Simulation summary

The recoil ejection of SiH3 from the surface of Si(111):H (1 H per top Si) + 3.5 HCl/nm² (kick along the outward normal to the group SiH3 as a whole, which has 1 Si-Si bond to the surface and whose Si lies 0.89 Å below the highest atom, 1.15 nm² cell at 0 K, one trajectory after a recoil of 3.985 eV) was studied in r2SCAN molecular dynamics, where its outward z-displacement of SiH₃ at time 10.48 fs equals 0.50 Å, its outward z-displacement of SiH₃ at time 23.16 fs equals 1.02 Å, its outward z-displacement of SiH₃ at time 38.56 fs equals 1.52 Å, its outward z-displacement of SiH₃ at time 60.56 fs equals 2.03 Å and its outward z-displacement of SiH₃ at time 91.36 fs equals 2.51 Å.
Within r2SCAN-D4/SMD//B3LYP-D4, the reaction SiF₃-Si(SiH₃)₃ + OH⁻ (Si-Si cleavage, aqueous, Si cluster model) (3 further explicit waters, etchant at 1 mol/L, associative path) (remark: this method missed its lab check; the change with temperature is unreliable) is found to have a log10 of the pseudo-first-order Eyring rate constant per bond in s⁻¹ at 80 °C and 1 mol/L etchant of 6.5.